First-principles data

Crystal, Symmetry, System, Method, Remark, Ionisation energy [eV]
Cs2MnBr6, -, "(111) film, about 12 Å thick (on the ordered crystal's own axes), with Tl for the outermost Cs", LDA, -, 6.5
PbLi2Na2Sb2 (0001) surface, "R-3m, No. 166", 8.4 Å thin film, HSE06, -, 2.8
AgYCaS3 (100) surface, "P2_1/m, No. 11", 7.3 Å thin film, HISS, -, 5.8
ordered Cd0.4Zn0.6S0.2Te0.8 (11-20) surface, "R3m, No. 160", 4.3 Å thin film, LDA, -, 5.7
HfLa2MgO6, -, "(11-20)-oriented film, t ≈ 11 Å, outermost O atoms replaced with Se", r2SCAN, -, 7.1
Sn3TiS8, "P2/m, No. 10", "nanosheet, 2-layer", r2SCAN, -, 6.8
AlCoCl6, -, "germanium incorporated on the cobalt sublattice in a sheet, site fraction 1/4", LDA, -, 6.8
Co2NbScSb2 (010) surface, "Pmn2_1, No. 31", 8.4 Å thin film, PBEsol, -, 4.4
InSrBF6, "P1, No. 1", "nanosheet, layer number N = 1", HSE06, doubtful, 7.7
Ga4SiO8 (001) surface, "C2/m, No. 12", 7.5 Å thin film, r2SCAN+D3(BJ), -, 6.9
Cd3Hg2Se5, R3m, "(11-20) surface, 8.6 Å film", HSEsol, -, 6.1
BiTe2, "C2/m, No. 12", "nanosheet, layer number N = 1", r2SCAN+D3(BJ), -, 5.1